We ran HSE06+D3(BJ) on Pt3TeS5 in Cm (remark: doubtful: it includes the strain energy of another functional's geometry) and found that its ΔH_f is -0.48 eV atom⁻¹.